Calculated properties

- TaTiPt$_{10}$ (space group C2/m): SevenNet-l3i5 (machine-learned potential) bulk modulus K 237 GPa
- Zn$_2$In$_2$S$_2$Se$_3$ (space group P$\bar{3}$m1): PET-MAD-S 1.6+D3(BJ) (machine-learned potential) bulk modulus K 41 GPa
- KAuH$_3$ (space group I4/mmm): DFT (PBEsol) bulk modulus K 22 GPa
- IrRhGa$_4$ (space group P4/mmm): PET-OMAD-S (machine-learned potential) bulk modulus K 125 GPa
- Sn$_2$Si$_2$CGe$_3$ (space group Cmm2): PET-OMAD-S (machine-learned potential) bulk modulus K 76 GPa
- SrMnTeO$_6$ (space group P312): DFT (r2SCAN) bulk modulus K 110 GPa
- LiCu3 (space group Pm-3m): DFT (r2SCAN) bulk modulus K 108 GPa
- Ac$_2$SeTeH$_2$ (space group P$\bar{3}$m1), cell parameters taken from Ac$_2$SeTeF$_2$: DFT (r2SCAN) bulk modulus K 52 GPa
- CsFe2P2 (space group I4/mmm): PET-OMat-S (machine-learned potential) bulk modulus K 46 GPa
- FeNi$_3$B$_4$ (space group Pmm2): MACE-MPA-0 (machine-learned potential) bulk modulus K 237 GPa
- ZnScAlSeTe3 (space group P1): MACE-MPA-0 (machine-learned potential) bulk modulus K 27 GPa
- Ti$_2$NbAl (space group P4/mmm), cell parameters taken from Ti$_2$MoAl: DFT (r2SCAN) bulk modulus K 152 GPa
- RbZnP (space group P$\bar{6}$m2): DFT (LDA) bulk modulus K 45 GPa
- Mg5Ag6Al (space group Immm): DFT (r2SCAN) bulk modulus K 76 GPa
- Sn$_3$PtS$_8$ (space group P$\bar{3}$m1): PET-MAD-S 1.6+D3(BJ) (machine-learned potential) bulk modulus K 44 GPa
- Ti$_2$HfC (space group P6$_3$/mmc): PET-OMat-S (machine-learned potential) bulk modulus K 121 GPa
- ZrS (space group P4/nmm): DFT (PBEsol) bulk modulus K 139 GPa
- YFe$_2$C$_2$ (space group I4/mmm), cell parameters taken from LaFe$_2$C$_2$: PET-OMat-S (machine-learned potential) bulk modulus K 94 GPa
- Fe$_2$Pd$_3$Pt$_2$Ni (space group Amm2): EAM (force field) bulk modulus K 190 GPa
- BaTiO$_3$ (space group Pm$\bar{3}$m), at 12 gigapascals: DFT (r2SCAN) bulk modulus K 232 GPa [measured: BaTiO3 (cubic perovskite, Pm-3m) at ambient pressure: bulk modulus 200 GPa]
- Ti$_4$Ge$_2$SnPb (space group P2/m): MACE-MPA-0 (machine-learned potential) bulk modulus K 85 GPa
- MgCd4S4Se (space group Imm2): DFT (PBEsol) bulk modulus K 59 GPa
- Li$_3$VO$_4$ (space group I$\bar{4}$2m): DFT (PBEsol) bulk modulus K 69 GPa
- InGa2BP4 (space group R3m): DFT (r2SCAN) bulk modulus K 89 GPa